Simulation summary

At the r²SCAN level, Rh₂AuSn₄ (#166) shows a wavelength (dip in reflectance) of 530 nm and a reflectance (dip in reflectance) of 50 %.
According to HSE, SrCrSn2F8 (Pmmm) has a sizes of the largest moments within atomic spheres (Cr) of 3.24 μB.
According to r2SCAN+rVV10, NaAg₂PuBr₆ (#148) has a net magnetic moment of 0.5 μB per atom.
At the r2SCAN+U level, Rb2Fe(SO4)2·6H2O (P21/c) shows a bulk modulus of 26 GPa.